{"formula": "m-ZrO₂", "case": "Y replacing Zr (Y_Zr)", "xc": "DD-RSH-CAM", "remark": "this charge state isn't settled", "shortest Y–O bond length, q = +1 [angstrom]": 2.18, "yttrium displacement from the lattice site in the +1 charge state [angstrom]": 0.21, "shortest Y–O bond length, q = -1 [angstrom]": 2.18, "yttrium displacement from the lattice site in the -1 charge state [angstrom]": 0.04}
{"formula": "ferroelectric TaLiO₃", "case": "Y replacing Ta (Y_Ta)", "xc": "r²SCAN", "shortest Y–O bond length, q = +2 [angstrom]": 2.10, "yttrium displacement from the lattice site in the +2 charge state [angstrom]": 0.09, "shortest Y–O bond length, q = -1 [angstrom]": 2.13, "yttrium displacement from the lattice site in the -1 charge state [angstrom]": 0.03, "shortest Y–O bond length, q = -2 [angstrom]": 2.15, "yttrium displacement from the lattice site in the -2 charge state [angstrom]": 0.05}
{"formula": "rutile GeO2", "sg": "P42/mnm", "case": "Y on Ge's site", "xc": "HSE", "remark": "this charge state isn't settled", "shortest Y–O bond length, q = 0 [angstrom]": 2.04, "yttrium displacement from the lattice site in the 0 charge state [angstrom]": 0.30, "shortest Y–O bond length, q = -1 [angstrom]": 2.09, "yttrium displacement from the lattice site in the -1 charge state [angstrom]": 0.16}
{"formula": "Si2ON2", "sg": "Cmc21", "case": "Y on Si's site", "xc": "r²SCAN", "shortest Y–O bond length, q = +3 [angstrom]": 2.09, "yttrium displacement from the lattice site in the +3 charge state [angstrom]": 2.48, "shortest Y–O bond length, q = 0 [angstrom]": 2.04, "yttrium displacement from the lattice site in the 0 charge state [angstrom]": 0.88, "shortest Y–O bond length, q = -1 [angstrom]": 2.05, "yttrium displacement from the lattice site in the -1 charge state [angstrom]": 0.40}
{"formula": "zircon (ZrSiO₄)", "case": "Y replacing Si (Y_Si)", "xc": "r²SCAN", "remark": "this charge state isn't settled", "shortest Y–O bond length, q = +3 [angstrom]": 2.02, "yttrium displacement from the lattice site in the +3 charge state [angstrom]": 1.57, "shortest Y–O bond length, q = +2 [angstrom]": 2.03, "yttrium displacement from the lattice site in the +2 charge state [angstrom]": 1.36, "shortest Y–O bond length, q = 0 [angstrom]": 2.02, "yttrium displacement from the lattice site in the 0 charge state [angstrom]": 0.61}
{"formula": "alpha-quartz SiO2", "sg": "P3221", "case": "Y on Si's site", "xc": "HSE", "shortest Y–O bond length, q = +1 [angstrom]": 2.06, "yttrium displacement from the lattice site in the +1 charge state [angstrom]": 1.57, "shortest Y–O bond length, q = -1 [angstrom]": 2.06, "yttrium displacement from the lattice site in the -1 charge state [angstrom]": 0.24}
{"formula": "triclinic ZrHfO₄", "sg": "P1̄, No. 2", "case": "Y replacing Zr (Y_Zr), ordered alloy", "xc": "HSE", "shortest Y–O bond length, q = +1 [angstrom]": 2.17, "yttrium displacement from the lattice site in the +1 charge state [angstrom]": 0.19, "shortest Y–O bond length, q = -1 [angstrom]": 2.17, "yttrium displacement from the lattice site in the -1 charge state [angstrom]": 0.04}
{"formula": "alpha-TeO₂", "sg": "P4₁2₁2, No. 92", "case": "Y replacing Te (Y_Te)", "xc": "DD-RSH-CAM", "remark": "this charge state isn't settled", "shortest Y–O bond length, q = +3 [angstrom]": 2.19, "yttrium displacement from the lattice site in the +3 charge state [angstrom]": 1.09, "shortest Y–O bond length, q = +2 [angstrom]": 2.22, "yttrium displacement from the lattice site in the +2 charge state [angstrom]": 0.92, "shortest Y–O bond length, q = -1 [angstrom]": 2.14, "yttrium displacement from the lattice site in the -1 charge state [angstrom]": 0.35}